When Rb$_2$KI$_3$Br$_6$ (#12) is calculated with PET-OMAD-S (machine-learned potential) (remark: without LO-TO splitting), the highest zone-center phonon is 182 cm⁻¹.
We ran DFT-PBEsol on Sr$_2$In (#189) (remark: without LO-TO splitting) and found that its highest zone-center phonon is 119 cm⁻¹.
When AlIrNiGa (#216) is calculated with DFT-r2SCAN (remark: without LO-TO splitting), the highest zone-center phonon is 308 cm⁻¹.
We ran PET-OMAD-S (machine-learned potential) on Rb$_3$KIn$_4$Bi$_4$H$_4$ (#160) (remark: without LO-TO splitting) and found that its highest zone-center phonon is 1348 cm⁻¹.
When Ru$_3$Ir$_2$NiAl$_2$ (#123) is calculated with PET-OMat-S (machine-learned potential) (remark: without LO-TO splitting), the highest zone-center phonon is 318 cm⁻¹.
We ran HSE12s on V$_2$CS (#194) (remark: without LO-TO splitting) and found that its highest zone-center phonon is 692 cm⁻¹.
We ran rVV10 on C14H16Cu2N8S4 (P-1) (remark: without LO-TO splitting) and found that its highest zone-center phonon is 3481 cm⁻¹.
We ran DFT-r2SCAN on YRh2B2C (I4/mmm) (at 10 GPa) (remark: without LO-TO splitting) and found that its highest zone-center phonon is 1340 cm⁻¹.
When WMo2SnSe8 (P3m1) is calculated with rVV10 (remark: without LO-TO splitting), the highest zone-center phonon is 321 cm⁻¹.
When Hf$_2$MoAs$_6$ (#21) is calculated with PET-OMAD-S (machine-learned potential) (remark: without LO-TO splitting), the highest zone-center phonon is 215 cm⁻¹.
When BaYO6I (No. 149) is calculated with DFT-r2SCAN (remark: without LO-TO splitting), the highest zone-center phonon is 703 cm⁻¹.
We ran MACE-MPA-0 (machine-learned potential) on CuNb (#221) (remark: without LO-TO splitting) and found that its highest zone-center phonon is 186 cm⁻¹.
We ran PET-OMat-S (machine-learned potential) on CuFeP2 (P21/m) (remark: without LO-TO splitting) and found that its highest zone-center phonon is 390 cm⁻¹.
We ran DFT-PBEsol on Zr$_3$HfO$_8$ (#25) (+3% shear strain between [100] and [010]) (remark: without LO-TO splitting) and found that its highest zone-center phonon is 685 cm⁻¹.
We ran DFT-PBEsol on Pb$_4$ZnSeTe$_4$ (#139) (remark: without LO-TO splitting) and found that its highest zone-center phonon is 198 cm⁻¹.
When MgMo$_5$Te$_8$ (#216) is calculated with DFT-PBEsol (remark: without LO-TO splitting), the highest zone-center phonon is 325 cm⁻¹.
When Ag$_2$CuAl$_6$ (#71) is calculated with MACE-MPA-0 (machine-learned potential) (remark: without LO-TO splitting), the highest zone-center phonon is 277 cm⁻¹.
When hemusite (Cu$_6$SnMoS$_8$) is calculated with MACE-MPA-0 (machine-learned potential) (remark: without LO-TO splitting), the highest zone-center phonon is 435 cm⁻¹.
We ran MACE-MPA-0 (machine-learned potential) on Cd$_2$SnPbP$_3$Bi (#1) (remark: without LO-TO splitting) and found that its highest zone-center phonon is 291 cm⁻¹.
We ran SevenNet-l3i5 (machine-learned potential) on Sc$_2$Ti$_2$CdSb (#107) (remark: without LO-TO splitting) and found that its highest zone-center phonon is 212 cm⁻¹.
When Sr2HgPBi (P21/m) is calculated with MACE-MPA-0 (machine-learned potential) (remark: without LO-TO splitting), the highest zone-center phonon is 299 cm⁻¹.
When Sr$_4$Mg$_5$La (#123) is calculated with DFT-PBEsol (remark: without LO-TO splitting), the highest zone-center phonon is 183 cm⁻¹.
We ran SOGGA11 on Sr$_2$PdH$_4$ (#139) (remark: without LO-TO splitting) and found that its highest zone-center phonon is 1685 cm⁻¹.
When KZr2PbO6 (C2/c) is calculated with MACE-MPA-0 (machine-learned potential) (remark: without LO-TO splitting), the highest zone-center phonon is 707 cm⁻¹.
When Ta$_2$MnNi (#123) is calculated with PET-OMat-S (machine-learned potential) (remark: without LO-TO splitting), the highest zone-center phonon is 238 cm⁻¹.
We ran PET-OMAD-S+D3(BJ) (machine-learned potential) on Sc$_3$GaSb$_4$Se$_4$Te$_8$ (#6) (remark: without LO-TO splitting) and found that its highest zone-center phonon is 255 cm⁻¹.
When C$_4$H$_5$N$_3$Se (#2) (at 3 GPa) is calculated with PET-OMat-S+D3(BJ) (machine-learned potential) (remark: without LO-TO splitting), the highest zone-center phonon is 3166 cm⁻¹.
We ran PET-OMat-S (machine-learned potential) on Mg$_2$Zn$_2$S$_2$TeSe (#6) (remark: without LO-TO splitting) and found that its highest zone-center phonon is 350 cm⁻¹.
We ran MACE-MPA-0 (machine-learned potential) on Sc$_4$BiSe$_3$ (#47) (remark: without LO-TO splitting) and found that its highest zone-center phonon is 248 cm⁻¹.
We ran DFT-r2SCAN on nickeline (NiAs) (#194) (+1.5% biaxial strain in the (10-10) plane) (remark: without LO-TO splitting) and found that its highest zone-center phonon is 268 cm⁻¹.
When ScRhNiSn (#216) is calculated with PET-OMat-S (machine-learned potential) (remark: without LO-TO splitting), the highest zone-center phonon is 231 cm⁻¹.
When Mg$_3$SeTe$_2$ (#119) is calculated with DFT (LDA) (remark: without LO-TO splitting), the highest zone-center phonon is 310 cm⁻¹.